Calculated properties

When a vacuum-separated HfO$_{2}$ (001) slab containing 2 cation layers and constructed from the monoclinic structure (space group P21/c) (no adsorbates) is calculated with r2SCAN+rVV10 (remark: not checked against measurements; it may have no barrier to the lower form; only metastable), the mean metal–ligand bond distance ⟨d⟩ in metal layer 1 numbered from the termination with the higher vacuum level is 2.060 Å and the mean metal–ligand bond distance ⟨d⟩ in metal layer 2 numbered from the termination with the higher vacuum level is 2.044 Å.

We ran r2SCAN+rVV10 on a free-standing (211) slab of antipolar orthorhombic (Pbca) ZrO$_{2}$ with 4 cation layers (indices based on a 10.1 × 5.3 × 5.1 Å unit cell, bare surfaces) (remark: not checked against measurements) and found that its average nearest-neighbour bond length in cation plane 1 counted inwards from the surface (mean of upper and lower faces) is 2.126 Å and its average nearest-neighbour bond length in cation plane 2 counted inwards from the surface (mean of upper and lower faces) is 2.149 Å.

We ran r2SCAN+rVV10 on a vacuum-separated Hf$_{0.5}$Zr$_{0.5}$O$_{2}$ (111) slab containing 5 cation layers and constructed from the monoclinic structure (space group P21/c) (cations ordered in alternating Hf and Zr planes, 3 HCl per surface, in-plane cell area 49 Å²) (remark: not checked against measurements; sensitive to the arrangement of H) and found that its mean metal–ligand bond distance ⟨d⟩ in metal layer 1 numbered from the termination with the higher vacuum level is 2.172 Å, its mean metal–ligand bond distance ⟨d⟩ in metal layer 2 numbered from the termination with the higher vacuum level is 2.131 Å, its mean metal–ligand bond distance ⟨d⟩ in metal layer 3 numbered from the termination with the higher vacuum level is 2.134 Å, its mean metal–ligand bond distance ⟨d⟩ in metal layer 4 numbered from the termination with the higher vacuum level is 2.134 Å and its mean metal–ligand bond distance ⟨d⟩ in metal layer 5 numbered from the termination with the higher vacuum level is 2.193 Å.